Simulation summary

- monoclinic SnMnS₄ (P2/m): r²SCAN+rVV10 (remark: doubtful: it includes the strain energy of another functional's geometry) formation energy -0.66 eV/atom
- tetragonal RhFeBaAs₂ (I4̄m2): r2SCAN meta-GGA formation energy -0.69 eV/atom